Calculated properties

PBE0-D3(BJ)//ωB97X-D3(BJ) predicts that gaseous TiMeF (name: fluoro(methyl)titanium) (remark: not checked against measurements) has an IE_v of 7.43 eV, an adiabatic ionization potential of 7.21 eV, a vertical EA of 0.60 eV, an adiabatic electron affinity of 0.63 eV and a vertical detachment energy (VDE) of the anion of 0.66 eV.
rev-vdW-DF2 predicts that adsorbed SiH3OCH(CH2N(CH3)2)(CH3) on the (111) surface of nickel has a ΔZPE of adsorption of -0.08 eV, a net Bader charge of the adsorbate of 0.13 e, a change in work function due to adsorption of one adsorbate per 0.85 nm² of -0.47 eV and a largest harmonic frequency of the adsorbed species of 3049 cm-1.
HSE06 at r2SCAN's lattice predicts that an Al-for-C substitution (Al_C) in 4H-SiC in P63mc, #186 (4H polytype, charge +4, Cs symmetry) has a shortest Al–C bond length at the defect (96-site supercell, single k-point) of 1.990 Å.
transition-state theory on rev-vdW-DF2//r2SCAN+rVV10 predicts that the reaction O-H* + Ru(EtCp)2 → O-Ru(EtCp)* + EtCpH (Ru(EtCp)2 = bis(ethylcyclopentadienyl)ruthenium) at a full inhibitor layer of (dimethylamino)trimethylsilane (bound by SiMe3(NMe2) + H* → SiC3H9* + C2H7N; 2.5 per nm²), less one molecule per cell, on amorphous HfO2 with 6.7 OH/nm² (1.19 nm² cell, gas at 10 Pa) (remark: not checked against measurements; from a constrained structure, not a true saddle; one patch of a glass that a learned potential made; with estimated vibrations) has an Arrhenius activation energy of the reaction from the adsorbed state at 250 °C of 2.35 eV, a log10 of the forward rate constant from the adsorbed state (s⁻¹) at 250 °C of -10.1, a lg(k_rev/s⁻¹), T = 250 °C of 8.9 and a decadic logarithm of the reaction probability per incident molecule at 250 °C of -20.7.
RPBE//rev-vdW-DF2 gives the reaction H2O* + O* → 2 OH* on Si-terminated tetragonal MoSi2(112) precovered with 14.5 O per nm² (1.24 nm² cell) (remark: the surface itself rearranges; the layer has a lower arrangement that the search missed; the layer rearranges into a lower form than its reference; may include a further rebuilding of the surface) a ΔE‡ from the separately adsorbed reactants of 0.08 eV.
transition-state theory on CCSD(T)//PBE0-D3(BJ) gives the gas-phase reaction TiCp2(NMe2)2 → TiCp2H(NMe2) + MeN=CH2 (remark: not checked against measurements) a log10(k∞/s⁻¹) at 200 °C of -9.8, a log10(k∞/s⁻¹) at 300 °C of -5.9 and a log10(k∞/s⁻¹) at 400 °C of -3.1.
r²SCAN predicts that an O atom (bonded to 2 In and 1 Zn at 1.92 to 2.07 Å) in a-InGaZnO4 (defect-free, quenched sample 8) (remark: such values missed their lab check; a learned potential made the glass) has a ¹⁷O quadrupolar coupling constant C_Q of 5.11 MHz and an asymmetry parameter of the nuclear quadrupole interaction of 0.54.
DD-RSH-CAM gives Cr on Zr's site in HfZrO4 in P-1 (an ordered alloy) a Cr–O nearest-neighbour bond length for charge +2 of 1.59 Å, a Cr displacement from the ideal lattice site, charge state +2 of 0.25 Å, a Cr–O nearest-neighbour bond length for charge +1 of 1.59 Å, a Cr displacement from the ideal lattice site, charge state +1 of 0.28 Å, a Cr–O nearest-neighbour bond length for charge 0 of 1.79 Å and a Cr displacement from the ideal lattice site, charge state 0 of 0.27 Å.
DLPNO-CCSD(T)/CBS//B3LYP-D4 plus ωB97M-V/SMD solvation with no outer waters and a literature proton hydration energy predicts that the aqueous protolytic equilibrium [ScF(H2O)5]²⁺ ⇄ [ScF(OH)(H2O)4]⁺ + H⁺ (remark: the same calculation in ωB97M-V/SMD missed its lab check; the method's mean absolute error on like measurements is 4.4 log units) has an ionisation constant pKa at 25 °C of 3.6.
ωB97M-V/SMD//B3LYP-D4 with no outer waters predicts that aqueous [VO2F(OH)]⁻ (tetrahedral, singlet) has a V partial atomic charge (IAO) of 1.47 e, an intrinsic atomic orbital (IAO) partial charge of the F ligand of -0.59 e, an average IAO charge per oxo ligand of -0.72 e, a hydroxide ligand IAO charge of -0.44 e and a charge of the most positive hydrogen atom in the intrinsic atomic orbital basis of 0.410 e.
r2SCAN ΔSCF on r2SCAN+rVV10 geometries gives an Al atom (in AlCl2; bonded to 2 Cl, and to 2 N of the surface) of the adsorbed product of the step N-H* + AlCl3 → N-AlCl2* + HCl on (10-10)-oriented AlN whose outermost Al atoms each carry one NH2 and whose outermost N atoms each carry one H (coverage 1.08 per nm²) (remark: its lab check passed, but had no case like this; its calibration, in a metal, may not carry over; the product may have lower forms) an Al 2p3/2 core-level binding energy (CLBE, from the surface's pre-adsorption vacuum level, aligned to one measured peak) of 78.87 eV.
transition-state theory on rev-vdW-DF2//r2SCAN+rVV10 gives the reaction C4H4N* + H2O → pyrrole + OH* at a full inhibitor layer of pyrrole (bound by pyrrole → C4H4N* + ½ H2; 4.0 per nm²) on clean (111) facet of Cu (1.48 nm² cell, gas at 10 Pa) (remark: r2SCAN+rVV10 missed its lab check on layers' densities and losses; includes a rearrangement of the surface; other bonds change too; the loss may only thin the layer) a log₁₀ of the net reaction rate per surface site (s⁻¹) at 150 °C, side reactions ignored of -0.9, a log₁₀ of the net reaction rate per surface site (s⁻¹) at 250 °C, side reactions ignored of 0.4, a log₁₀ of the net reaction rate per surface site (s⁻¹) at 350 °C, side reactions ignored of 1.2 and a log₁₀ of the net reaction rate per surface site (s⁻¹) at 450 °C, side reactions ignored of 1.7.
r2SCAN+rVV10 gives Hf0.5Zr0.5O2:Al,Ce (P21/c monoclinic), Al on 12.5% and Ce on 6.25% of cation sites, compensating vacancies on 3.12% of O sites (stress-free, one quasi-random Hf13Zr13Al4Ce2O62 cell) an effective coordination number around Al of 5.1, an average length of bonds to Al of 1.893 Å, an effective coordination number around Hf of 6.4, an average length of bonds to Hf of 2.113 Å, an effective coordination number around Zr of 6.5 and an average length of bonds to Zr of 2.128 Å.
harmonic transition-state theory on r2SCAN+rVV10//rev-vdW-DF2 predicts that cyclo[CCHCHCHCH](ads) + O(ads) → cyclo[CCCHCHCH](ads) + OH(ads) on Ru(10-11) (remark: the same calculation in rev-vdW-DF2 missed its lab check on barriers) has a base-10 logarithm of the per-site forward rate constant in s⁻¹ at 200 °C and unit coverages of -3.0, a base-10 logarithm of the per-site forward rate constant in s⁻¹ at 300 °C and unit coverages of -0.2, a base-10 logarithm of the per-site forward rate constant in s⁻¹ at 400 °C and unit coverages of 1.8 and a log10 of the reverse rate coefficient in s⁻¹ per surface site at 300 °C, for unit coverages of the reacting species of 3.5.
r²SCAN predicts that an O atom (neighbours Ga at 1.82 Å (which has 3 O), In at 2.07 Å (5 O), Zn at 2.11 Å (4 O); 4.0 Å from the defect) at an O vacancy holding one H (charge 0; as H on metal; the missing O was bonded to 2 Ga and 2 Zn; nearest metals Zn at 1.4 Å, Ga at 1.9 Å, Ga at 2.3 Å, Zn at 2.6 Å and Zn at 3.0 Å) in amorphous multicomponent oxide with In, Ga and Zn cations in a mole ratio of 1:1:4 (remark: a learned potential made the glass; this form is never the stable one in HSE06) has a s contribution to the local spin moment in the PAW sphere of 0.005 electrons and a p contribution to the atom's net spin in its projector augmented-wave (PAW) sphere of 0.117 electrons.
r2SCAN + T-matrix and Boltzmann transport predicts that a C-for-Sn substitution (C_Sn) in tetragonal rutile SnO2 (neutral, C relaxed off the site, like an interstitial beside a vacancy, 1e20 defects/cm³, averaged over directions) (remark: this method missed its lab check) has a lattice thermal conductivity at 300 K with defect scattering from the mass difference only of 39.9 W/(m K) and a lattice thermal conductivity κ_L at 300 K including only the force-constant perturbation of the defect of 23.4 W/(m K).